DFT results

CeCo4B4-type LuRh4B4; DFT (r2SCAN); CIE 1976 lightness 77; a* coordinate in CIELAB color space 3; colour coordinate b* -1; colour coordinate C* (CIELAB) 3
Sr2Au4Ge3Si [P-4m2]; DFT (r2SCAN); rigidity modulus 25.6 GPa; Young's modulus of elasticity 69.5 GPa; transverse contraction ratio 0.36; mass per unit volume 9.49 g/cm3; inverse volume compressibility 81.6 GPa; universal elastic anisotropy index 0.12
NaBaB5O9 [P21/c]; r2SCAN+SOC; SOC-corrected r2SCAN band gap 5.59 eV
YMg3Ag [P21/m]; DFT (r2SCAN); partial DOS of Y 4d states at E_F per eV and Y atom 1.14; partial DOS of Ag 4d states at E_F per eV and Ag atom 0.039
HfIr3Zn2 [Cmmm]; DFT (r2SCAN); imaginary part of the interband dielectric function at 0.5 eV 27; imaginary part of the interband dielectric function at 0.75 eV 25; imaginary part of the interband dielectric function at 1 eV 23; imaginary part of the interband dielectric function at 1.25 eV 23; imaginary part of the interband dielectric function at 1.5 eV 22; imaginary part of the interband dielectric function at 2 eV 17
Y2AlSn [P21/m]; DFT (r2SCAN); imaginary part of the interband dielectric function at 0.5 eV 31; imaginary part of the interband dielectric function at 0.75 eV 24; imaginary part of the interband dielectric function at 1 eV 19; imaginary part of the interband dielectric function at 1.25 eV 14; imaginary part of the interband dielectric function at 1.5 eV 13; imaginary part of the interband dielectric function at 2 eV 13
Au4SnGe [P-1]; DFT (r2SCAN); formation energy 0.1 eV atom⁻¹
HfZrMnCo [P4mm]; DFT (r2SCAN); magnitude of the Zr spin magnetic moment with spin-orbit coupling 0.45 Bohr magnetons; magnitude of the Mn spin magnetic moment with spin-orbit coupling 3.41 Bohr magnetons; magnitude of the Co spin magnetic moment with spin-orbit coupling 1.44 Bohr magnetons
Zn3Ti2O7 [Cmc21]; hybrid DFT (HSE06); computed smallest direct gap 4.30 eV; computed band gap with SOC 4.24 eV
BaMnRhAs2 [I-4m2]; hybrid DFT (HSE06); computed energy band gap 0.0 eV
TaNb3Te8 [P-6m2]; r2SCAN+rVV10; magnetization 0.004 T; degree of spin polarisation at the Fermi energy -5 %
TlTmTe2 [R-3m]; r2SCAN+rVV10; rigidity modulus 23.0 GPa; Young's modulus of elasticity 57.3 GPa; transverse contraction ratio 0.25; mass per unit volume 7.85 g/cm3; inverse volume compressibility 37.5 GPa; universal elastic anisotropy index 1.3 [experiment: density = 7.58 g/cm³ (α-NaFeO2 type, X-ray density)]
C6O2F4 [P21/c]; r2SCAN+rVV10; energy separation ΔE to the next valence band 0.00 eV
CsCo2PdBr8 [R-3]; r2SCAN+U+rVV10; electron effective mass 6.60 m0
RhZnGa4 [I4/mcm]; DFT (r2SCAN); width of the hyperbolic region 0.00 eV; interband ε_2 averaged over 800–2500 nm 49
Ti4Nb3Sn [P4/mmm]; DFT (r2SCAN); DOS at E_F 0.78 per eV per atom
SrPdCu2Ga [Imm2]; DFT (r2SCAN); atomic volume 19 Å^3/atom
Sc6Fe2Ru [Immm]; DFT (r2SCAN); atomic volume 19 Å^3/atom
EuNi4B [P6/mmm]; DFT (r2SCAN); plasma frequency ω_p 2.73 eV; rms Fermi velocity ⟨v_F²⟩^(1/2) 1.84 ×10⁵ m/s; product of resistivity and mean free path 16.7 ×10⁻¹⁶ Ω m²; plasma frequency along the direction where it is lowest 2.20 eV; largest intraband plasma frequency 3.56 eV; best-axis ρλ 11.5 ×10⁻¹⁶ Ω m²
Mg5I2O12 [P1]; DFT (r2SCAN); occupation n_5p per I atom 1.4; occupied I 5p band center relative to the valence band maximum -6.07 eV; occupation n_2p per O atom 5.2; occupied O 2p band center relative to the valence band maximum -2.23 eV
Na3Np3GeS8 [R-3m]; DFT (r2SCAN); valence band effective density of states N_v at 300 K 1.1e+20 per cm³; energy separation to the next valence band of the same spin 0.23 eV; energy offset to the valence-band maximum of the other spin channel 0.40 eV
KAg2PS4 [I-42m]; DFT (r2SCAN); occupied S 3p band center relative to the valence band maximum -3.43 eV
CoSn3(PO4)4 [Pm]; r2SCAN+U; pressure coefficient of the band gap dE_g/dP -40.9 meV/GPa; computed band-gap deformation potential dE_g/d ln V 1.42 eV; computed rate of change of the minimum vertical gap with the natural logarithm of volume 1.58 eV; d ln μ/d ln V of the magnetic moment μ 0.00; inverse volume compressibility 34.7 GPa
C8H5Cl2NO2S4 [P-1]; r2SCAN+rVV10; m_e* at 10° from [1−1−1] 4.3 m0; m_e* at 13° from [1−11] 9.3 m0